{"compound": "HgRa2Sn", "space_group": "Fm-3m, no. 225", "system": "temperature: 300", "method": "DFT-r2SCAN", "largest principal value of the r2SCAN BTE lattice thermal conductivity tensor at 300 K [W/(m K)]": 0.43, "κ_L (avg., isotopically pure, 300 K, r2SCAN-BTE) [W/(m K)]": 0.43, "four-phonon scattering rate of heat-carrying phonons normalized to their total rate at 300 K (Boltzmann equation, r2SCAN functional) [%]": 19.6, "phonon MFP at 50% of cumulative κ_L at 300 K from the Boltzmann transport equation with r2SCAN [nm]": 3.8, "phononic thermal conductivity κ_ph parallel to the crystallographic a axis at 300 K from the BTE at the r2SCAN level [W/(m K)]": 0.43, "b-axis lattice thermal conductivity at 300 K from the Boltzmann transport equation with r2SCAN [W/(m K)]": 0.43}
{"compound": "CoNdO9PbSrTi2", "space_group": "P3c1, no. 158", "method": "r2SCAN+rVV10", "formation energy from the elements [eV/atom]": -2.9}
{"compound": "HfP8Ru", "space_group": "P-31c, no. 163", "method": "DFT-r2SCAN", "magnetization M [μ_B/atom]": 0.0}
{"compound": "SmBi3Cr4O12", "space_group": "Pm", "method": "a learned potential, Reuss's bound at 300 K, on a structure that the potential relaxed and DFT didn't", "bulk modulus in the Reuss approximation at 300 K computed with a machine-learned force field [GPa]": 187.4}
{"compound": "N4TaZr3", "space_group": "Pm-3m, no. 221", "method": "DFT-r2SCAN", "cell volume per atom [Å^3/atom]": 12}
{"compound": "MgTe9", "space_group": "C2, no. 5", "system": "temperature: 300", "method": "Boltzmann equation in r2SCAN+rVV10", "average κ_L at 300 K (BTE, r2SCAN) [W/(m K)]": 0.76, "κ_lat along the lowest-conductivity axis (T = 300 K, BTE, r²SCAN) [W/(m K)]": 0.64, "ratio of maximum to minimum directional lattice thermal conductivity at 300 K from the Boltzmann transport equation with the r2SCAN functional": 1.40, "average phonon linewidth-to-frequency ratio at 300 K from the Boltzmann transport equation with r2SCAN [%]": 2.59, "off-diagonal share of the lattice thermal conductivity at 300 K from r2SCAN Boltzmann transport [%]": 17.52}
{"compound": "MnPd3", "space_group": "P63/mmc", "method": "DFT-r2SCAN", "D_calc [g/cm^3]": 10.37, "formation energy with respect to competing phases [meV per atom]": 23, "E_coh per atom [eV/atom]": 4.22, "density of states at the Fermi level [per eV per atom]": 0.81}
{"compound": "NaSc2ZrO2N2", "space_group": "R-3m", "system": "wavelength: 633, thickness: 10", "method": "DFT-PBEsol", "minimum plasma frequency over polarization directions [eV]": 0.35, "ratio of the two largest principal plasma energies (smaller/larger)": 1, "transparency bandwidth above the lowest plasmon energy [eV]": 0.13, "R at 633 nm [%]": 33, "Q_LSP (−ε′/ε″) at 633 nm": 0.00, "color coordinate L*": 62}
{"compound": "2H delafossite AlCuO2", "system": "temperature: 300, grain: 1000", "method": "Boltzmann equation in r2SCAN", "average κ_L at 300 K (BTE, r2SCAN) [W/(m K)]": 63.65, "κ_lat along the lowest-conductivity axis (T = 300 K, BTE, r²SCAN) [W/(m K)]": 55.61, "ratio of maximum to minimum directional lattice thermal conductivity at 300 K from the Boltzmann transport equation with the r2SCAN functional": 1.43, "average phonon linewidth-to-frequency ratio at 300 K from the Boltzmann transport equation with r2SCAN [%]": 1.39, "off-diagonal share of the lattice thermal conductivity at 300 K from r2SCAN Boltzmann transport [%]": 0.35, "κ_l,avg at T = 300 K and grain size d = 1000 nm from r²SCAN Boltzmann transport calculations [W/(m K)]": 49.92, "experimental value": "AlCuO2 (delafossite, R-3m): thermal conductivity = 3.5 W/(m K) (298 K, bulk material)"}
{"compound": "Mo4S7", "space_group": "Pm, no. 6", "system": "(001)-oriented surface", "method": "r2SCAN+rVV10", "γ_surf [J m-2]": 0.2}
{"compound": "BiTl", "space_group": "P-6m2, no. 187", "method": "r2SCAN+rVV10", "cell volume per atom [Å^3/atom]": 31}
{"compound": "BMoO3", "space_group": "R-3c, no. 167", "method": "HSE06, on the structure from r2SCAN+U", "optical permittivity ε_opt": 4.13}